Calculated properties

When YMg2Sn2 (space group P4/mmm) is calculated with r2SCAN meta-GGA (remark: metallic, and in good metals electrons carry most of the heat), the bulk over shear modulus is 3.24, the longitudinal sound speed is 4.01 km/s, the transverse sound speed is 1.88 km/s, the mean sound speed is 2.11 km/s, the Debye temperature is 214 K and the minimum lattice thermal conductivity is 0.50 W/(m K).

When CuZnRhO4 (space group Imma) is calculated with r2SCAN meta-GGA, the bulk over shear modulus is 3.14, the longitudinal sound speed is 6.36 km/s, the transverse sound speed is 3.01 km/s, the mean sound speed is 3.39 km/s, the Debye temperature is 459 K and the minimum lattice thermal conductivity is 1.4 W/(m K).

When C14H14N4O6 (space group P-1) is calculated with r2SCAN+rVV10, the bulk over shear modulus is 2.33, the longitudinal sound speed is 3.71 km/s, the transverse sound speed is 1.94 km/s, the mean sound speed is 2.17 km/s, the Debye temperature is 311 K and the minimum lattice thermal conductivity is 0.98 W/(m K).

We ran r2SCAN meta-GGA on Fe2HfSn (space group Fm-3m) and found that its bulk over shear modulus is 1.71, its longitudinal sound speed is 4.63 km/s, its transverse sound speed is 2.65 km/s, its mean sound speed is 2.95 km/s, its Debye temperature is 351 K and its minimum lattice thermal conductivity is 0.88 W/(m K).

We ran r2SCAN meta-GGA on NdMo2SbO9 (space group C2/c) and found that its bulk over shear modulus is 1.89, its longitudinal sound speed is 4.15 km/s, its transverse sound speed is 2.31 km/s, its mean sound speed is 2.57 km/s, its Debye temperature is 301 K and its minimum lattice thermal conductivity is 0.75 W/(m K).

When C3H19NNa2O12P2 (space group P-1) is calculated with r2SCAN+rVV10, the bulk over shear modulus is 2.22, the longitudinal sound speed is 5.50 km/s, the transverse sound speed is 2.92 km/s, the mean sound speed is 3.26 km/s, the Debye temperature is 482 K and the minimum lattice thermal conductivity is 1.6 W/(m K).

We ran r2SCAN meta-GGA on BaCaSi2 (space group Amm2) (remark: metallic, and in good metals electrons carry most of the heat) and found that its bulk over shear modulus is 1.46, its longitudinal sound speed is 4.65 km/s, its transverse sound speed is 2.78 km/s, its mean sound speed is 3.08 km/s, its Debye temperature is 301 K and its minimum lattice thermal conductivity is 0.61 W/(m K).

We ran r2SCAN meta-GGA on Mg2ZrSnO6 (space group R3) and found that its bulk over shear modulus is 1.79, its longitudinal sound speed is 7.55 km/s, its transverse sound speed is 4.27 km/s, its mean sound speed is 4.75 km/s, its Debye temperature is 630 K and its minimum lattice thermal conductivity is 1.8 W/(m K).